We ran GGA-PBEsol on a neutral Ge-on-Sn antisite (Ge_Sn) (next to 2 C) in monoclinic Sn2Si6C5Ge3 (Pm, no. 6) (supercell of 32 atoms) and found that its DOS near E_F (about ±0.4 eV) is 0.196 states/eV per atom.

When Nb8B3C (C2/m) is calculated with r²SCAN, the DOS near E_F (about ±0.4 eV) is 0.655 states/eV per atom and the ΔH_mix relative to Nb2C (Pnnm) and Nb2B (Pnnm) is -3.256 meV/atom.

When a neutral missing N atom (Va_N) (site 3 of 3) in orthorhombic Nb4VC2N3 (Amm2, no. 38) (supercell of 50 atoms) is calculated with r2SCAN+SOC, the DOS near E_F (about ±0.4 eV) is 0.475 states/eV per atom.

When Zn replacing Tl (Zn_Tl) in orthorhombic Tl2Fe3S4 (Ibam, no. 72) (12.5% Zn substitution) is calculated with HSE, the DOS near E_F (about ±0.4 eV) is 0.279 states/eV per atom.

We ran r2SCAN+rVV10 on a neutral Mo-on-Nb antisite (Mo_Nb) (site 2 of 2) in trigonal ZrNb2MoS8 (P3m1, no. 156) (supercell of 36 atoms) (remark: doubtful) and found that its DOS near E_F (about ±0.4 eV) is 0.337 states/eV per atom, its total magnetic moment per cell is 3.072 Bohr magnetons and its max. atomic spin moment m_s is 0.527 Bohr magnetons.

When a neutral missing W atom (v_W) in orthorhombic NbWRuCo5 (Pmm2, no. 25) (supercell of 32 atoms) is calculated with HSE12, the DOS near E_F (about ±0.4 eV) is 0.363 states/eV per atom.

We ran AM05 on a neutral missing Ga atom (v_Ga) in cubic ordered FeGa0.5Al0.5 (Fm-3m, no. 225) (supercell of 32 atoms) and found that its DOS near E_F (about ±0.4 eV) is 1.043 states/eV per atom, its spin polarisation near the Fermi level is -32.65 % and its max. atomic spin moment m_s is 1.707 Bohr magnetons.

We ran vdW-DF-cx on a neutral Mo-on-Te antisite (Mo_Te) (site 1 of 2) in trigonal ZrMo3S6Te2 (P3m1, no. 156) (supercell of 36 atoms) and found that its DOS near E_F (about ±0.4 eV) is 0.388 states/eV per atom.

When a neutral missing Se atom (v_Se) (site 2 of 4) in trigonal Pt5SSe4Te5 (P3m1, no. 156) (supercell of 45 atoms) is calculated with r²SCAN, the DOS near E_F (about ±0.4 eV) is 0.321 states/eV per atom.

We ran r²SCAN on cubic Co7ReFe8 (Fd-3m, no. 227) (far configuration) and found that its DOS near E_F (about ±0.4 eV) is 0.465 states/eV per atom, its spin polarisation near the Fermi level is -27.19 %, its total magnetic moment per cell is 73.57 Bohr magnetons and its max. atomic spin moment m_s is 3.145 Bohr magnetons.

We ran SG4 on tetragonal Au5InGe (P4/mmm, no. 123) and found that its DOS near E_F (about ±0.4 eV) is 0.323 states/eV per atom.

When Pd2AsSe (P21/c) is calculated with r2SCAN+rVV10, the DOS near E_F (about ±0.4 eV) is 0.457 states/eV per atom.

We ran optB88-vdW on Si replacing O (Si_O) in inverse spinel Fe3O4 (12.5% Si substitution) and found that its DOS near E_F (about ±0.4 eV) is 0.864 states/eV per atom, its spin polarisation near the Fermi level is -70.10 %, its total magnetic moment per cell is 17.5 Bohr magnetons and its max. atomic spin moment m_s is 3.776 Bohr magnetons.

We ran TM on a neutral missing Cu atom (v_Cu) (3-fold site) in covellite CuS (supercell of 36 atoms) and found that its DOS near E_F (about ±0.4 eV) is 0.400 states/eV per atom.

When Sn substituting for Ga (site 2 of 3) in Mg2CuGa8 (Cmmm) (1 in 24) is calculated with HSE, the DOS near E_F (about ±0.4 eV) is 0.317 states/eV per atom.

We ran optPBE-vdW on monoclinic Mo3N2 (C2/c, no. 15) and found that its DOS near E_F (about ±0.4 eV) is 0.597 states/eV per atom.

We ran GGA-PBEsol on orthorhombic Ta3W3Mo2 (Amm2, no. 38) and found that its DOS near E_F (about ±0.4 eV) is 0.558 states/eV per atom.

When Pb substituting for Ta in 1T-TaS2 (P-3m1) (1 in 18) is calculated with HISS (remark: doubtful: the cells may differ in a second way, such as a distortion that only some of them made, so their differences needn't come from the stated change), the DOS near E_F (about ±0.4 eV) is 0.321 states/eV per atom.

We ran HSE06+D3(BJ) on monoclinic HfTe3 (P2_1/m, no. 11) and found that its DOS near E_F (about ±0.4 eV) is 0.238 states/eV per atom.

When Hg replacing Al (Hg_Al) in tetragonal Ca2Ni3AlSi4 (P-4m2, no. 115) (1 out of 4) is calculated with r²SCAN, the DOS near E_F (about ±0.4 eV) is 0.388 states/eV per atom.

When C replacing N (C_N) (next to 3 Al and 1 Mo) in trigonal MoAlN2 (P3m1, no. 156) (25% C substitution) is calculated with LDA, the DOS near E_F (about ±0.4 eV) is 0.444 states/eV per atom.

When a neutral Cu vacancy in Ag2CuSiS4 (I-4) (32-atom cell) is calculated with GGA-PBEsol (remark: doubtful: the average over energy may be far from the value at the Fermi level itself, and can even change the other way), the DOS near E_F (about ±0.4 eV) is 0.584 states/eV per atom.

We ran HSE on Au substituting for Pt in CrPtPd6 (P4/mmm) (1 in 4) and found that its DOS near E_F (about ±0.4 eV) is 0.708 states/eV per atom, its spin polarisation near the Fermi level is 57.66 % and its max. atomic spin moment m_s is 3.721 Bohr magnetons.

When Sb replacing Ta (Sb_Ta) in tetragonal Ta2Co (I4/mcm, no. 140) (1 out of 16) is calculated with r2SCAN+SOC, the DOS near E_F (about ±0.4 eV) is 0.872 states/eV per atom.

When Ti replacing Zr (Ti_Zr) (8-fold site) in hexagonal Zr5Pb3 (P6_3/mcm, no. 193) (1 out of 20) is calculated with r²SCAN, the DOS near E_F (about ±0.4 eV) is 0.657 states/eV per atom.

We ran r2SCAN+D3(BJ) on cubic BaOsO3 and found that its DOS near E_F (about ±0.4 eV) is 0.347 states/eV per atom, its spin polarisation near the Fermi level is -25.26 % and its max. atomic spin moment m_s is 0.993 Bohr magnetons.

We ran HISS on monoclinic Ta8Nb2C7S (Cm, no. 8) (pair in the close arrangement) and found that its DOS near E_F (about ±0.4 eV) is 0.263 states/eV per atom.

We ran HSEsol on a neutral Ge vacancy in Ca3Ga2Ge2 (Immm) (35-atom cell) and found that its DOS near E_F (about ±0.4 eV) is 0.276 states/eV per atom.

When a neutral Nb vacancy in TaNb4Si3 (C2/c) (32-atom cell) is calculated with r2SCAN+SOC, the DOS near E_F (about ±0.4 eV) is 0.543 states/eV per atom.

When Ni replacing Co (Ni_Co) (next to 8 Co and 4 Pd) in tetragonal Co5Pd3 (I4/mmm, no. 139) (20% Ni substitution) is calculated with rev-vdW-DF2, the DOS near E_F (about ±0.4 eV) is 1.217 states/eV per atom, the spin polarisation near the Fermi level is -72.23 %, the total magnetic moment per cell is 8.874 Bohr magnetons and the max. atomic spin moment m_s is 1.791 Bohr magnetons.

When cubic TiNb2Mo (Fm-3m, no. 225) is calculated with r2SCAN+rVV10, the DOS near E_F (about ±0.4 eV) is 1.348 states/eV per atom.

When Ir2MgAl (P4/mmm) is calculated with HSE, the DOS near E_F (about ±0.4 eV) is 0.213 states/eV per atom.